Computed values

amorphous Si70B24Sr6 oxide by r²SCAN+rVV10 (remark: a learned potential made the glass) -> mass per unit volume 2.220 g/cc, Young's modulus 48.8 GPa, mean coordination of the cations 3.91, mean bond length ⟨d⟩ 1.679 Å, energy of formation from the elements -2.88 eV per atom
amorphous B19.3Al11.9Si7.3O61.5 by r²SCAN+rVV10 (remark: a learned potential made the glass) -> mass per unit volume 2.252 g/cc, Young's modulus 60.3 GPa, mean coordination of the cations 3.63, mean bond length ⟨d⟩ 1.576 Å, energy of formation from the elements -2.79 eV per atom
amorphous Ge37Te29Se28S6 by r²SCAN+rVV10 (remark: a learned potential made the glass) -> mass per unit volume 4.718 g/cc, Young's modulus 20.0 GPa, average CN 2.76, mean bond length ⟨d⟩ 2.500 Å, energy of formation from the elements -0.0838 eV per atom
amorphous Si51La31Y18 oxynitride with 37% N by a learned potential -> density (d) 4.592 g/cc, number density 71.47 atoms/nm³, average cation CN 5.446
amorphous Hf75Zr19Al6 oxynitride with 50% N by r²SCAN+rVV10 (remark: a learned potential made the glass) -> mass per unit volume 8.905 g/cc, Young's modulus 164 GPa, mean coordination of the cations 5.82, mean bond length ⟨d⟩ 2.134 Å, energy of formation from the elements -2.65 eV per atom